crystal & symmetry & system & method & remark & result \\
\hline
HZO & No. 4 & substitutional Na impurity at the Hf site, ordered alloy & DD-RSH-CAM & this charge state isn't settled & nearest-neighbour Na–O distance, charge state -1 2.06 angstrom; magnitude of the Na displacement from its lattice site for defect charge -1 0.24 angstrom; nearest-neighbour Na–O distance, charge state -3 2.19 angstrom; magnitude of the Na displacement from its lattice site for defect charge -3 0.06 angstrom \\
ZnInGaO4 & R3m & Na on Ga's site & HSE06 & - & nearest-neighbour Na–O distance, charge state 0 2.09 angstrom; magnitude of the Na displacement from its lattice site for defect charge 0 0.46 angstrom; nearest-neighbour Na–O distance, charge state -1 2.10 angstrom; magnitude of the Na displacement from its lattice site for defect charge -1 0.06 angstrom; nearest-neighbour Na–O distance, charge state -2 2.13 angstrom; magnitude of the Na displacement from its lattice site for defect charge -2 0.07 angstrom \\